First-principles data

Crystal, Case, Functional, Remark, Thermodynamic threshold energy at 0 K [eV]
AlCl2⁻ + F dissociation channel of electron attachment to an isolated AlFCl2 molecule, -, PBE0-D3(BJ)//ωB97X-D3(BJ), not checked against measurements, 4.09
gas-phase dissociative electron attachment e⁻ + SiH3(iPr-amd) → SiH2(iPr-amd) + H⁻, "iPr-amd: N,N'-diisopropylacetamidinato", ωB97M-V//ωB97X-D3(BJ), not checked against measurements, 2.95